First-principles data

crystal  symmetry  system  method  remark  result
sinoite (Si2ON2)  -  Ru(i) center  HSE06  a lower state may be missing; less sure for a partly filled d or f shell; the host's gap may be too narrow; this method missed its lab check  transition level ε(−1/−2) measured from the VBM 4.33 eV; transition level ε(−1/−2) measured down from the CBM 2.27 eV
fluorite CeO2  -  C(Ce) center  r²SCAN with HSE06 band edges  r2SCAN misplaces the host's 4f levels; the host's gap may be too narrow; the carriers probably lie mostly on the host's atoms  transition level ε(+4/0) measured from the VBM 1.05 eV; transition level ε(+4/0) measured down from the CBM 2.58 eV
quartz (SiO2)  P3221  (Mg(Si)–H(i)) defect complex, net spin 0 μB at charge +1 and 1 μB at charge 0, in a metastable form at charge 0  DD-r²SCAN  it has rearranged away from the named sites  transition level ε(+1/0) measured from the VBM 3.06 eV; transition level ε(+1/0) measured down from the CBM 7.52 eV
zincblende InP  F-43m  (V(In)–H(i)) defect complex, in its lowest form at each charge  r²SCAN  -  transition level ε(−1/−2) measured from the VBM 0.44 eV; pressure derivative of the (-1/-2) level position above the valence-band maximum -22 meV/GPa; pressure coefficient of the (-1/-2) transition level relative to the conduction band, as depth below the CBM 108 meV/GPa
ordered Mg0.125Zn0.875Se  F-43m  Zr(Mg) center, an ordered alloy  G0W0 from r²SCAN + r²SCAN relaxation energies  less sure for a partly filled d or f shell; the host's gap may be too narrow; not converged with the cell's size; not checked against measurements  transition level ε(+2/+1) measured from the VBM 1.81 eV
V_Mo vacancy in freestanding 1L-MoS2 (2H phase) at biaxial strain ε = +2% (tensile)  -  -  rev-vdW-DF2  such values missed their lab check  transition level ε(+1/0) measured from the VBM -0.29 eV; transition level ε(+1/0) measured down from the CBM 1.60 eV; vacuum-aligned ε(+1/0) -6.35 eV; transition level ε(0/−1) measured from the VBM 0.71 eV; transition level ε(0/−1) measured down from the CBM 0.60 eV; vacuum-aligned ε(0/-1) -5.35 eV
CuAu-ordered Ga0.5Al0.5As  -  Se(As) center, an ordered alloy  r²SCAN with HSE06 band edges + a hydrogenic model with r²SCAN's band mass  this method missed its lab check  transition level ε(+1/0) measured from the VBM 1.83 eV; transition level ε(+1/0) measured down from the CBM 0.02 eV
hafnon (HfSiO4)  -  (P(Si)–V(O)) defect complex, in its lowest form at each charge  DD-r²SCAN  not checked against measurements  transition level ε(+1/−1) measured from the VBM 6.68 eV; pressure derivative of the (+1/-1) level position above the valence-band maximum 16 meV/GPa; pressure coefficient of the (+1/-1) transition level relative to the conduction band, as depth below the CBM 8 meV/GPa
ordered Hf0.5Zr0.5O2  Pc  Y(Hf) center, net spin 1 μB at charge 0 and 0 μB at charge -1  DD-r²SCAN  the same atoms are lower as another defect; the host itself traps this carrier about as well  transition level ε(0/−1) measured from the VBM 0.99 eV; transition level ε(0/−1) measured down from the CBM 5.34 eV
alpha-Al2O3  R-3c  interstitial Ta  r²SCAN with HSE06 band edges  a lower state may be missing; spin-orbit coupling matters here, and is left out; less sure for a partly filled d or f shell; an unsure finite-size correction; the host's gap may be too narrow  transition level ε(+3/+1) measured from the VBM 5.36 eV; transition level ε(+3/+1) measured down from the CBM 2.75 eV
HfO2  Pca21  Cd on Hf's site  DD-RSH-CAM  -  transition level ε(0/−2) measured from the VBM 1.89 eV; transition level ε(0/−2) measured down from the CBM 5.22 eV
an extra Ga atom in amorphous SiBCN with 8% H  -  mean over cells' lowest sites  PBEsol on r²SCAN geometries  not checked against measurements; the glass is a bond-switching model; the guest binds to a flaw of the glass in some cells; a charge between them is left out, as it didn't stay on the guest  transition level ε(+3/+1) measured from the VBM 0.05 eV
InGaZnO4  P2/m  (Al(Zn)–N(O)) defect complex, with its cations ordered, in its lowest form at each charge  r²SCAN  its two charges lie on unlike sites or axes; not checked against measurements  transition level ε(+1/0) measured from the VBM 0.51 eV; pressure derivative of the (+1/0) level position above the valence-band maximum -22 meV/GPa; pressure coefficient of the (+1/0) transition level relative to the conduction band, as depth below the CBM 42 meV/GPa
substitutional Se on the S site in freestanding 1T-SnS2 monolayer  -  -  HSE06  the defect holds the carrier little better than the perfect sheet does; a charge is only barely stable; such values missed their lab check  transition level ε(+2/0) measured from the VBM 0.16 eV; transition level ε(+2/0) measured down from the CBM 2.36 eV; vacuum-aligned ε(+2/0) -7.28 eV
an extra Al atom in phosphosilicate glass with one P to eight Si  -  mean over cells' lowest sites  HSE06 on r²SCAN geometries  not checked against measurements; the glass is a bond-switching model; charge or spin leaves the guest in some cells  transition level ε(+1/0) measured from the VBM 4.14 eV
4H-SiC  -  Mo(i) center, net spin 3 μB at charge +3 and 2 μB at charge +2  HSE06  the spin is unsure  transition level ε(+3/+2) measured from the VBM 0.36 eV; transition level ε(+3/+2) measured down from the CBM 2.78 eV